First-principles data

At the r2SCAN level, Sc5Pd6Ga (Immm) shows a n(Sc 3d) per atom summed over filled states of 1.7, an occupied Sc 3d band centre relative to EF of -2.58 eV, a n(Pd 4d) per atom summed over filled states of 9.3, an occupied Pd 4d band centre relative to EF of -3.69 eV, a n(Ga 4s) per atom summed over filled states of 1.3 and an occupied Ga 4s band centre relative to EF of -6.66 eV.

At the r2SCAN level, Yb2Tl (Pnma) shows a n(Yb 5d) per atom summed over filled states of 1.5, an occupied Yb 5d band centre relative to EF of -2.27 eV, a n(Yb 4f) per atom summed over filled states of 13.8, an occupied Yb 4f band centre relative to EF of -0.31 eV, a n(Tl 6s) per atom summed over filled states of 1.1 and an occupied Tl 6s band centre relative to EF of -6.87 eV.

At the r2SCAN level, U6Mn (I4/mcm) shows a n(U 6d) per atom summed over filled states of 2.7, an occupied U 6d band centre relative to EF of -2.23 eV, a n(U 5f) per atom summed over filled states of 3.0, an occupied U 5f band centre relative to EF of -0.98 eV, a n(Mn 3d) per atom summed over filled states of 5.7 and an occupied Mn 3d band centre relative to EF of -2.00 eV.

According to r2SCAN, ordered Ba0.3Sr0.7 (Amm2) has a n(Ba 5p) per atom summed over filled states of 6.0 and an occupied Ba 5p band centre relative to EF of -14.57 eV.

According to r2SCAN, Ta4RhPt3 (C2/m) has a n(Ta 5d) per atom summed over filled states of 4.0, an occupied Ta 5d band centre relative to EF of -2.72 eV, a n(Rh 4d) per atom summed over filled states of 8.2, an occupied Rh 4d band centre relative to EF of -3.16 eV, a n(Pt 5d) per atom summed over filled states of 8.8 and an occupied Pt 5d band centre relative to EF of -4.40 eV.

According to r2SCAN+rVV10, Ag3TeS3Br (R3m) has a n(Ag 4d) per atom summed over filled states of 9.8, a centre of gravity of the occupied Ag 4d states with respect to the top of the valence band of -3.15 eV, a n(Te 5s) per atom summed over filled states of 1.8, a centre of gravity of the occupied Te 5s states with respect to the top of the valence band of -12.20 eV, a n(Te 5p) per atom summed over filled states of 3.2 and a n(S 3p) per atom summed over filled states of 4.7.

According to r2SCAN, Y2Pd4GaSi3 (P-4m2) has a n(Ga 4p) per atom summed over filled states of 2.3, an occupied Ga 4p band centre relative to EF of -3.48 eV, a n(Si 3p) per atom summed over filled states of 2.9 and an occupied Si 3p band centre relative to EF of -3.50 eV.

According to r2SCAN+rVV10, C16H15IN2 (P-1) has a n(I 5p) per atom summed over filled states of 5.7 and a centre of gravity of the occupied I 5p states with respect to the top of the valence band of -0.49 eV.